Calculated properties

CuFe₂Co₂Ni₇ in P4̄m2
functional: EAM (force field)
mean atomic volume: 11.1 Å3/atom

ordered In₀.₅Al₀.₅Sb in R3m
functional: RPBE
mean atomic volume: 34.2 Å3/atom